SiCl2CH2CHCH2(ads) → CH2CHCH2(ads) + SiCl2(ads) on mixed-terminated (Ni/Si) NiSi(111) by rev-vdW-DF2 (remark: not checked against measurements) → reaction energy E_rxn, non-interacting separate adsorbates -0.42 eV
the reaction CH3C(CH2)CHC(CH2)(CH3)O* → CH3C(CH)CH2* + CH3C(CH2)O* on Ru(10-15) by r2SCAN+rVV10//rev-vdW-DF2 (remark: not checked against measurements) → reaction energy E_rxn, non-interacting separate adsorbates -0.85 eV
β-Si3N4(0001) with 6.0 OH/nm² and 6.0 NH/nm², reaction O-H* + Hf(MeCp)2Me2 → O-Hf(MeCp)Me2* + MeCpH (Hf(MeCp)2Me2 = dimethylbis(methylcyclopentadienyl)hafnium), supercell area of 1.50 nm² by rev-vdW-DF2//r2SCAN+rVV10 (remark: not checked against measurements; the slab has a lower form) → final-state energy with products adsorbed, relative to reactants at infinite separation -0.81 eV, overall reaction energy, separated reactants to separated products -0.36 eV, reaction energy for desorption of the gaseous product 0.45 eV
reaction AlI2* + CuCl* → AlClI2* + Cu* on the Al-terminated θ-CuAl2(001) surface by r2SCAN+rVV10//rev-vdW-DF2 (remark: this method puts whole depositions too far uphill; the surface itself rearranges) → reaction energy E_rxn, non-interacting separate adsorbates -0.06 eV
reaction Rh(MeCp)(chd)* + O* → Rh(chd)* + cyclo[C(CH3)(O)CHCHCHCH]* on Rh(211), chd: 1,3-cyclohexadiene by r2SCAN+rVV10//rev-vdW-DF2 (remark: this method puts whole depositions too far uphill; the slab's lower magnetic state isn't used) → reaction energy E_rxn, non-interacting separate adsorbates -1.17 eV
CHNH(ads) → HCN(ads) + H(ads) on TiSi(210) (Si termination, b < c < a setting) by rev-vdW-DF2 (remark: not checked against measurements) → reaction energy E_rxn, non-interacting separate adsorbates 0.05 eV
bare tungsten(110), reaction HfCp(NMe2)3 → C11H22HfN3* + H* (by C-H scission; HfCp(NMe2)3 = (cyclopentadienyl)tris(dimethylamido)hafnium) at a full inhibitor layer of pyridine (bound by pyridine → C5H4N* + ½ H2; 4.7 per nm²), supercell area of 1.48 nm² by rev-vdW-DF2//r2SCAN+rVV10 (remark: not checked against measurements; a product has no bond to the surface, and might desorb) → final-state energy with products adsorbed, relative to reactants at infinite separation 0.94 eV
reaction Ni(tmeda)Cl2* + SiH3* → Ni(tmeda)Cl* + SiH3Cl* on Si-terminated NiSi2(111), tmeda: tetramethylethylenediamine by r2SCAN+rVV10//rev-vdW-DF2 (remark: this method puts whole depositions too far uphill) → reaction energy E_rxn, non-interacting separate adsorbates -0.52 eV
IrCl(CO)3* + SiI3* → Ir(CO)3* + SiClI3* on the Si-terminated IrSi(011) surface (b < a < c) by rev-vdW-DF2 (remark: this method puts whole depositions too far uphill) → reaction energy E_rxn, non-interacting separate adsorbates 0.92 eV
a-HfO2 with a surface OH coverage of 6.7 per nm², reaction O-H* + HfI4 → O-HfI3* + HI at a full inhibitor layer of acetylacetone (enol) (bound by Hacac + OH* → C5H7O2* + H2O; 3.3 per nm²), less one molecule per cell,, supercell area of 1.19 nm² by optB88-vdW//r2SCAN+rVV10 (remark: not checked against measurements; one patch of a glass that a learned potential made) → final-state energy with products adsorbed, relative to reactants at infinite separation -1.65 eV
amorphous MoO3 with an OH density of 4.1 nm⁻², as a model of native Mo oxide, reaction O-H* + Hf(NO3)4 → O-Hf(NO3)3* + HNO3, supercell area of 1.46 nm² by optB88-vdW//r2SCAN+rVV10 (remark: not checked against measurements; a structure isn't fully relaxed; one patch of a glass that a learned potential made) → overall reaction energy, separated reactants to separated products -0.61 eV
bare Cu(111), reaction HfCp2Me2 → C12H15Hf* + H* (by C-H scission; HfCp2Me2 = bis(cyclopentadienyl)dimethylhafnium), 0.88 nm² cell by RPBE//r2SCAN+rVV10 (remark: not checked against measurements) → ΔE_rxn (separated reactants → adsorbed products, surface annealed) 1.58 eV
CHOH* dissociation into HCO* and H* on the Si-terminated C49-TiSi2(021) surface (a < c < b) by rev-vdW-DF2 (remark: not checked against measurements) → reaction energy E_rxn, non-interacting separate adsorbates -0.65 eV
loss of one H atom from adsorbed CH2N to the surface, forming HCN* and H*, on Si-terminated Mo3Si(110) by optB88-vdW//rev-vdW-DF2 (remark: not checked against measurements) → reaction energy E_rxn, non-interacting separate adsorbates 0.71 eV
a-SiO2 with a surface OH coverage of 4.1 per nm², reaction O-H* + HfCpCl3 → O-HfCl3* + CpH (HfCpCl3 = trichloro(cyclopentadienyl)hafnium) at a full inhibitor layer of bis(dimethylamino)dimethylsilane (bound by SiMe2(NMe2)2 + H* → SiC4H12N* + C2H7N; 2.1 per nm²), supercell area of 1.45 nm² by optB88-vdW//r2SCAN+rVV10 (remark: not checked against measurements; one patch of a glass that a learned potential made; the slab has a lower form) → final-state energy with products adsorbed, relative to reactants at infinite separation -0.03 eV
organosilicate glass (SiCOH) with one methyl group to three Si (modelled as Si30C10O55H30), reaction Si-O + H2 → Si-H + H-O of one molecule with one Si-O bond, lowest found in a search over such bonds by r2SCAN on r2SCAN+rVV10 geometries (remark: the same calculation in r2SCAN+rVV10 missed its lab check on reaction energies; the glass is a bond-switching model) → product-state energy with the free molecule plus empty glass as the zero of energy (negative = more stable) 0.80 eV
step TaCl5* + H* → TaCl4* + HCl* on Al3Ta(110) with Al termination by optB88-vdW//rev-vdW-DF2 (remark: this method puts whole depositions too far uphill; the program warned about an electronic state) → reaction energy E_rxn, non-interacting separate adsorbates 0.41 eV
the reaction MoO2Cl2* + Si* → MoO2Cl* + SiCl* on Si-terminated tetragonal MoSi2(112) by optB88-vdW//rev-vdW-DF2 (remark: this method puts whole depositions too far uphill; the surface itself rearranges) → reaction energy E_rxn, non-interacting separate adsorbates -0.38 eV
amorphous Ta2O5 with 4.7 OH per nm², reaction MoCl5 → MoCl4* + Cl* at a full inhibitor layer of ethanol (bound by EtOH + OH* → C2H5O* + H2O; 4.7 per nm²), 1.27 nm² cell by optB88-vdW//r2SCAN+rVV10 (remark: not checked against measurements; in the adsorbed product the ligand only bridges to the surface; one patch of a glass that a learned potential made; the slab has a lower form) → final-state energy with products adsorbed, relative to reactants at infinite separation -0.24 eV
dissociation of adsorbed TiNF3 into adsorbed TiNF2 and F on the N/Ti-terminated TiN(100) surface by optB88-vdW//rev-vdW-DF2 (remark: this method puts whole depositions too far uphill) → reaction energy E_rxn, non-interacting separate adsorbates 0.62 eV
bare CoSi2(111) slab with a Si-Co-Si top trilayer, reaction MoO2Cl2 → MoOCl2* + O*, supercell area of 1.10 nm² by optB88-vdW//r2SCAN+rVV10 (remark: not checked against measurements; other bonds change too) → final-state energy with products adsorbed, relative to reactants at infinite separation -2.16 eV
the reaction SiCl3F* → SiCl2F* + Cl* on Si-terminated PtSi(011) (axes b < a < c) by rev-vdW-DF2 (remark: not checked against measurements) → reaction energy E_rxn, non-interacting separate adsorbates -1.38 eV
amorphous Al2O3 with 7.2 OH per nm², reaction O-H* + Mo(NMe2)4 → O-Mo(NMe2)3* + HNMe2 (Mo(NMe2)4 = tetrakis(dimethylamido)molybdenum), 1.11 nm² cell by ωB97M-V//r2SCAN+rVV10 (remark: not checked against measurements; a structure isn't fully relaxed; one patch of a glass that a learned potential made; the slab has a lower form) → final-state energy with products adsorbed, relative to reactants at infinite separation -1.66 eV, reaction energy for desorption of the gaseous product 0.81 eV
bond scission in adsorbed AlH(N(CH3)3) yielding the adsorbates AlH and N(CH3)3 on the Ni(111) facet by RPBE//rev-vdW-DF2 (remark: this method puts whole depositions too far uphill) → reaction energy E_rxn, non-interacting separate adsorbates 0.48 eV